According to optB88-vdW//rev-vdW-DF2, CH₃CH(CH₃)CH₃* on Ru(0001) (remark: the same calculation in rev-vdW-DF2 missed its lab check) has an adsorption energy E_ads (negative = bound) of -0.62 eV and a reaction energy of formation from gaseous CH₄ and gaseous H₂ of 1.28 eV.

According to ωB97M-V//r2SCAN+rVV10, HNEt2 adsorbed on hydroxylated anatase TiO2(001), with 4.7 terminal OH per nm² (molecularly adsorbed at 0.78 per nm²) (remark: not checked against measurements; the real surface's reconstruction is left out; at best metastable, as a reacted form is lower in r2SCAN+rVV10) has an adsorption energy (negative if bound) of -1.22 eV.

At the rev-vdW-DF2 level, CF3CHO adsorbed on Rh(211) (remark: this method missed its lab check) shows an adsorption energy E_ads (negative = bound) of -1.56 eV and a formation energy referenced to gas-phase H₂O, CH₄, HF and H₂ of 3.23 eV.

According to rev-vdW-DF2, CH3F adsorbed on Al/Ir-terminated IrAl(110) (remark: this method missed its lab check) has an adsorption energy E_ads (negative = bound) of -0.30 eV and a formation energy relative to CH₄(g), HF(g) and H₂(g) of 0.81 eV.

At the r2SCAN+rVV10 level, EtCOOH adsorbed on bare TiN(100) (molecularly adsorbed at 0.86 per nm²) (remark: this method missed its lab check; at best metastable, as a reacted form is lower in r2SCAN+rVV10) shows an adsorption energy (negative if bound) of -1.23 eV.

At the r2SCAN+rVV10 level, Mo(NtBu)2(NMe2)2 adsorbed on β-Si3N4(0001) with 6.0 NH2 and 6.0 NH per nm² (molecularly adsorbed at 0.67 per nm²) (remark: not checked against measurements) shows an adsorption energy (negative if bound) of -0.83 eV.

At the r2SCAN+rVV10 level, octafluorocyclobutane adsorbed on dried amorphous SiO2, with strained, exposed Si and 1.4 free OH per nm² (coverage 0.69 per nm², intact) (remark: this method missed its lab check; one small patch, and a learned potential made the glass; the surface is metastable, as it has a lower form) shows an adsorption energy (negative if bound) of -0.54 eV.

At the HSE06-D3//r2SCAN+rVV10 level, HNMe2 adsorbed on hydroxylated bixbyite Y2O3(111), with 3.1 bridging OH per nm² (molecularly adsorbed at 0.52 per nm²) (remark: not checked against measurements) shows an adsorption energy (negative if bound) of -1.19 eV.

According to vdW-DF2, RuCpEt(CO)2 adsorbed on bare β-Mo2N(001) (coverage 0.69 per nm², intact) (remark: the same calculation in r2SCAN+rVV10 missed its lab check; partly dissociated, with a bond stretched by over 18%; the surface is metastable, as it has a lower form) has an adsorption energy (negative if bound) of -1.34 eV.

At the HSE06-D3//r2SCAN+rVV10 level, acetylacetone (enol) adsorbed on a free monolayer of MoS2, with one top S in 16 missing (molecularly adsorbed at 0.72 per nm²) (remark: not checked against measurements) shows an adsorption energy (negative if bound) of -0.71 eV.

According to RPBE-D3//r2SCAN+rVV10, GaCl3 adsorbed on hydroxylated monoclinic ZrO2(-111), with 4.5 bridging OH per nm² (coverage 0.75 per nm², intact) (remark: not checked against measurements; counts from the monomer, though the vapour can be largely dimers; a bond of the surface opens) has an adsorption energy (negative if bound) of -2.20 eV.

At the optB88-vdW//rev-vdW-DF2 level, Al(C₂H₅)₃ adsorbed on the Al/Co-terminated CoAl(110) surface (remark: the same calculation in rev-vdW-DF2 missed its lab check; some starts fell apart, so it may be short-lived) shows an adsorption energy E_ads (negative = bound) of -1.68 eV and a formation energy E_f with respect to solid aluminum and gaseous CH₄ and H₂ of 2.52 eV.